reaction Mo(PhEt)* + O* → Mo* + cyclo[C(CH2CH3)(O)CHCHCHCHCH]* on Mo(110), PhEt: ethylbenzene by harmonic transition-state theory on RPBE//rev-vdW-DF2 (remark: an adsorbate's ring lies on the surface, and has nearly left its metal; the saddle is only one stage's, and another may be higher; the barrier may be far too high, as the path may not begin at the reactant's lowest pose; DFT didn't follow the whole path) → log10 of the forward reaction rate per site in s⁻¹ at unit coverages and 200 °C -18.8, log10 of the forward reaction rate per site in s⁻¹ at unit coverages and 300 °C -13.4, log10 of the forward reaction rate per site in s⁻¹ at unit coverages and 400 °C -9.5
ligand dissociation Ir(C2H4)(acac)* → acac* + Ir(C2H4)* on the (100) facet of Ir, acac: acetylacetonate by harmonic transition-state theory on rev-vdW-DF2 (remark: this method missed its lab check on barriers; the saddle is mainly another motion than the bond's breaking) → log10 of the rate constant of the forward reaction in s⁻¹ at 200 °C 10.1, log10 of the rate constant of the forward reaction in s⁻¹ at 300 °C 10.5, log10 of the rate constant of the forward reaction in s⁻¹ at 400 °C 10.9, log10 of the reverse rate constant in s⁻¹ at 300 °C, per site at unit coverages 8.8